Calculated properties

Ba2SnTe3 (P-3m1), neutral Te vacancy (next to 3 Ba and 3 Sn), 24-atom cell
functional: GGA-PBEsol
calculated energy gap between occupied and unoccupied states: 0.218 eV

MgV$_2$P$_2$O$_{10}$ (C2/m), Fe$_{V}$ center, substitution level 1/6
functional: HSE
calculated energy gap between occupied and unoccupied states: 1.676 eV
net spin magnetisation per cell: 9 μB
maximum atom-resolved spin moment: 3.182 μB

PbCdSn$_2$Se$_4$ (Pm), Va$_{Sn}$ (q = 0) center (site 1 of 2), calculated in a cell of 32 atoms
functional: HSE
calculated energy gap between occupied and unoccupied states: 0.086 eV

In3GaN4 (R-3m), neutral Ga-on-In antisite (site 2 of 2), 32-atom cell
functional: optPBE-vdW
calculated energy gap between occupied and unoccupied states: 0.000 eV

Ga$_4$BAs$_3$Sb$_2$ (R3m), H$_{i}$ (q = 0) center, calculated in a cell of 40 atoms
functional: r²SCAN+D3(BJ)
calculated energy gap between occupied and unoccupied states: 0.000 eV

Sn$_2$GeSi$_2$ (C2/m), P$_{Ge}$ center, substitution level 1/6
functional: rev-vdW-DF2
calculated energy gap between occupied and unoccupied states: 0.000 eV

In$_4$Ga$_3$N$_7$ (I$\bar{4}$m2), C$_{N}$ center (site 1 of 4), 14.3% C-doped
functional: OFR2
calculated energy gap between occupied and unoccupied states: 0.000 eV

Cd$_4$Se$_3$Te (P$\bar{4}$m2), Bi$_{Se}$ center (site 2 of 2), substitution level 1/12
functional: r²SCANh
calculated energy gap between occupied and unoccupied states: 0.000 eV

BaSrMnO$_4$ (I4mm), In$_{Mn}$ center, substitution level 1/4
functional: HSE
remark: doubtful: the run may have ended in a false, metastable or unconverged electronic or spin state
calculated energy gap between occupied and unoccupied states: 0.000 eV

Mg$_2$GaPN$_4$ (Pmn2$_1$), Cu$_{Mg}$ center, 12.5% Cu-doped
functional: HSE
calculated energy gap between occupied and unoccupied states: 2.098 eV
net spin magnetisation per cell: 1 μB
maximum atom-resolved spin moment: 0.601 μB

La$_2$W$_2$O$_9$ (P$\bar{1}$), Ti$_{La}$ center (site 1 of 2), substitution level 1/4
functional: r²SCAN+D3(BJ)
calculated energy gap between occupied and unoccupied states: 0.692 eV

CdHg$_2$S$_2$Se (Cmc2$_1$), Te$_{S}$ center, substitution level 1/12
functional: LDA
calculated energy gap between occupied and unoccupied states: 0.000 eV

MoGaO$_4$ (I4$_1$md), Ga$_{Mo}$ (q = 0) center, calculated in a cell of 36 atoms
functional: HSE
calculated energy gap between occupied and unoccupied states: 1.427 eV
net spin magnetisation per cell: 3 μB
maximum atom-resolved spin moment: 0.631 μB

In$_4$P$_2$AsSb (Cm)
functional: LDA
calculated energy gap between occupied and unoccupied states: 0.000 eV

ZrTiI$_4$, isolated sheet
functional: HISS
remark: doubtful
calculated energy gap between occupied and unoccupied states: 0.517 eV

Hf3ZrSe5Te3 (Cm), P substituting for Se (site 5 of 5), 10% P
functional: rev-vdW-DF2
calculated energy gap between occupied and unoccupied states: 0.000 eV